Q: What does ωB97M-V/SMD//B3LYP-D4 give for the intermediate in the aqueous cleavage of the Zr-N bond of ZrF3-NH2 (a cluster model of the oxidised surface of a nitride of Zr) by HF with H3O⁺ (3 further explicit waters, etchant at 1 mol/L, its parts already together, a path on which the metal first binds the new group; at this point: with the bond whole and a new group other than water on the metal)?
A: The Zr-N Wiberg bond order (bond to the leaving group) is 0.35, the charge of the central Zr in Knizia's intrinsic atomic orbital scheme is 1.92 e, the IAO-derived partial atomic charge on the N being displaced is -0.81 e and the Wiberg index of the Zr–O bond just formed is 0.37.